Simulation summary

According to binary-encounter-Bethe (BEB) theory on G0W0 levels//ωB97X-D3(BJ), gaseous RhHCl (name: chlorohydridorhodium) (remark: not checked against measurements) has a rate coefficient for ionization by electron impact (Maxwell–Boltzmann distribution, k_BT_e = 2 eV) of 4.3e-16 m³/s, a rate coefficient for ionization by electron impact (Maxwell–Boltzmann distribution, k_BT_e = 3 eV) of 3.2e-15 m³/s, a rate coefficient for ionization by electron impact (Maxwell–Boltzmann distribution, k_BT_e = 5 eV) of 1.8e-14 m³/s and a rate coefficient for ionization by electron impact (Maxwell–Boltzmann distribution, k_BT_e = 10 eV) of 8.5e-14 m³/s. At the binary-encounter-Bethe (BEB) theory on Hartree-Fock orbitals with an ωB97M-V threshold level, gaseous ZrCl3(OiPr) (name: trichloro(isopropoxo)zirconium) (remark: not checked against measurements) shows a rate coefficient for ionization by electron impact (Maxwell–Boltzmann distribution, k_BT_e = 2 eV) of 2.7e-16 m³/s and a rate coefficient for ionization by electron impact (Maxwell–Boltzmann distribution, k_BT_e = 3 eV) of 2.9e-15 m³/s. According to binary-encounter-Bethe (BEB) theory on Hartree-Fock orbitals with an ωB97M-V threshold, gaseous NHCl (name: chlorohydridonitrogen) (remark: not checked against measurements) has a rate coefficient for ionization by electron impact (Maxwell–Boltzmann distribution, k_BT_e = 2 eV) of 1e-16 m³/s, a rate coefficient for ionization by electron impact (Maxwell–Boltzmann distribution, k_BT_e = 3 eV) of 9e-16 m³/s and a rate coefficient for ionization by electron impact (Maxwell–Boltzmann distribution, k_BT_e = 5 eV) of 6.3e-15 m³/s. At the binary-encounter-Bethe (BEB) theory on G0W0 levels//ωB97X-D3(BJ) level, gaseous GaMe2(NCO) (name: (isocyanato)dimethylgallium) (remark: not checked against measurements) shows a rate coefficient for ionization by electron impact (Maxwell–Boltzmann distribution, k_BT_e = 2 eV) of 2.3e-16 m³/s, a rate coefficient for ionization by electron impact (Maxwell–Boltzmann distribution, k_BT_e = 3 eV) of 2.1e-15 m³/s, a rate coefficient for ionization by electron impact (Maxwell–Boltzmann distribution, k_BT_e = 5 eV) of 1.5e-14 m³/s and a rate coefficient for ionization by electron impact (Maxwell–Boltzmann distribution, k_BT_e = 10 eV) of 8.8e-14 m³/s. According to binary-encounter-Bethe (BEB) theory on G0W0 levels//ωB97X-D3(BJ), gaseous ZnMe2(PH3) (name: dimethyl(phosphine)zinc) (remark: not checked against measurements) has a rate coefficient for ionization by electron impact (Maxwell–Boltzmann distribution, k_BT_e = 2 eV) of 4.4e-16 m³/s, a rate coefficient for ionization by electron impact (Maxwell–Boltzmann distribution, k_BT_e = 3 eV) of 3.4e-15 m³/s, a rate coefficient for ionization by electron impact (Maxwell–Boltzmann distribution, k_BT_e = 5 eV) of 2.1e-14 m³/s and a rate coefficient for ionization by electron impact (Maxwell–Boltzmann distribution, k_BT_e = 10 eV) of 1.1e-13 m³/s. At the binary-encounter-Bethe (BEB) theory on G0W0 levels//ωB97X-D3(BJ) level, gaseous Hf(iPr)(OMe)3 (name: isopropyltrimethoxohafnium) (remark: not checked against measurements) shows a rate coefficient for ionization by electron impact (Maxwell–Boltzmann distribution, k_BT_e = 2 eV) of 8.3e-16 m³/s, a rate coefficient for ionization by electron impact (Maxwell–Boltzmann distribution, k_BT_e = 3 eV) of 6.2e-15 m³/s, a rate coefficient for ionization by electron impact (Maxwell–Boltzmann distribution, k_BT_e = 5 eV) of 3.9e-14 m³/s and a rate coefficient for ionization by electron impact (Maxwell–Boltzmann distribution, k_BT_e = 10 eV) of 2e-13 m³/s. At the binary-encounter-Bethe (BEB) theory on G0W0 levels//ωB97X-D3(BJ) level, gaseous Si(NEtMe)(OMe)3 (name: (ethylmethylamino)trimethoxysilane) (remark: not checked against measurements) shows a rate coefficient for ionization by electron impact (Maxwell–Boltzmann distribution, k_BT_e = 2 eV) of 5.6e-16 m³/s, a rate coefficient for ionization by electron impact (Maxwell–Boltzmann distribution, k_BT_e = 3 eV) of 4.7e-15 m³/s, a rate coefficient for ionization by electron impact (Maxwell–Boltzmann distribution, k_BT_e = 5 eV) of 3.3e-14 m³/s and a rate coefficient for ionization by electron impact (Maxwell–Boltzmann distribution, k_BT_e = 10 eV) of 1.8e-13 m³/s. At the binary-encounter-Bethe (BEB) theory on G0W0 levels//ωB97X-D3(BJ) level, gaseous SbH2F (name: fluorodihydridoantimony) (remark: not checked against measurements) shows a rate coefficient for ionization by electron impact (Maxwell–Boltzmann distribution, k_BT_e = 2 eV) of 1.5e-16 m³/s, a rate coefficient for ionization by electron impact (Maxwell–Boltzmann distribution, k_BT_e = 3 eV) of 1.3e-15 m³/s, a rate coefficient for ionization by electron impact (Maxwell–Boltzmann distribution, k_BT_e = 5 eV) of 8.4e-15 m³/s and a rate coefficient for ionization by electron impact (Maxwell–Boltzmann distribution, k_BT_e = 10 eV) of 4.3e-14 m³/s.